Calculated properties

compound; space group; system; method; remark; electron effective mass [m_e]; experimental value
ordered Cs0.5Rb0.5Cl; P4/mmm; -; PBE+D3(BJ); -; 0.38; -
WMo2S6; -; sheet, +2.4% biaxial strain in its plane; TPSS; -; 0.36; -
ZrSiO4; F-43m; -; PBEsol; -; 0.67; -
Pb2ZrTiO6; P4/mmm; -; PBE; doubtful; 0.74; -
WMoSe2Te2; P-6m2; -; r2SCAN+D3(BJ); -; 0.64; -
Al2TiO5; Cmc2_1; +1% axial strain in the [010] direction; PBEsol; doubtful; 2.95; -
Mg3ZnCd2S3Se3; Cm; +3% uniaxial strain along [010]; r²SCAN; -; 0.19; -
rock-salt PbSe; -; external pressure of 1 GPa; r²SCAN; -; 0.15; PbSe (Fm-3m) at ambient pressure: electron mass = 0.3 m_e (average weighted mass)